{"formula": "K3ScCl6", "sg": "R-3", "xc": "DFT (r2SCAN)", "theoretical smallest direct gap [eV]": 4.709}
{"formula": "rutile SnO2", "sg": "P42/mnm", "case": "+1.5% biaxial strain in the (100) plane, other dimensions held", "xc": "ωB97X", "theoretical smallest direct gap [eV]": 7.391, "measured": "SnO2 (P42/mnm): band gap 3.7 eV (n-type)"}